monoclinic zinc metastannate (0 0 1) (C2/m), 22.9 Å slab by PBE → E_vac − E_CBM 6.1 eV